Task: estimate the r2SCAN result for PtFe$_{3}$ (R$\bar{3}$m, rhombohedral).
Answer: mean Bader basin volume (Fe) 11.4 Å³ and mean Bader basin volume (Pt) 18.0 Å³

Q: What does r2SCAN give for Nb3Rh3Pd2 (Pmmm)?
A: The permittivity at 633 nm (ε1) is -6.3 and the permittivity at 633 nm (ε2) is 39.

Task: estimate the r2SCAN+rVV10 result for NpLa$_{3}$Tl$_{4}$S$_{8}$ (R$\bar{3}$m, rhombohedral).
Answer: nearest neighbours (Np–S) 2.83 Å, nearest neighbours (La–S) 2.88 Å and nearest neighbours (Tl–S) 3.24 Å

Task: estimate the r2SCAN result for Sc$_{4}$PS$_{3}$ (Cmmm, orthorhombic).
Answer: states at the Fermi level 0.45 per eV per atom

Task: estimate the r2SCAN+rVV10 result for GaLa$_{2}$Se (Cmcm, orthorhombic).
Answer: states at the Fermi level per eV per atom of its element (La 5d) 0.79, states at the Fermi level per eV per atom of its element (La 4f) 0.086, states at the Fermi level per eV per atom of its element (Ga 4s) 0.020, states at the Fermi level per eV per atom of its element (Ga 4p) 0.31 and states at the Fermi level per eV per atom of its element (Se 4p) 0.036

Q: What does r2SCAN+rVV10 give for C$_{10}$H$_{8}$ClN (Pca2$_{1}$, orthorhombic)?
A: The energy above hull is 237 meV/atom, the cohesive energy is 5.13 eV/atom and the density is 1.47 g/cm³.

Q: What does r2SCAN+U give for PaMnO$_{3}$ (R$\bar{3}$c, rhombohedral)?
A: The formation energy is -2.99 eV/atom.

Q: What does r2SCAN give for ZrTi6Mo2 (P-3m1)?
A: The site moments (Zr) is -0.15 μB and the site moments (Mo) is -0.10 μB.

Q: What does HSE06 give for olivine YNaGeO$_{4}$?
A: The calculated band gap is 5.54 eV.

Task: estimate the r2SCAN result for Ga$_{2}$CuTi$_{3}$ (Cmmm, orthorhombic) (remark: metallic, and in good metals electrons carry most of the heat).
Answer: bulk over shear modulus 1.90, longitudinal sound speed 5.83 km/s, transverse sound speed 3.24 km/s, mean sound speed 3.61 km/s, Debye temperature 434 K and minimum lattice thermal conductivity 1.1 W/(m K)

Task: estimate the r2SCAN result for Ca5In2Si2 (Cmce).
Answer: permittivity at 633 nm (ε1) 3.7 and permittivity at 633 nm (ε2) 12

Task: estimate the r2SCAN result for Zn$_{2}$Mg$_{4}$Ca (P4$_{2}$/mnm, tetragonal).
Answer: colour CIELAB (L*) 92, colour CIELAB (a*) -1, colour CIELAB (b*) 3 and colour CIELAB (C*) 3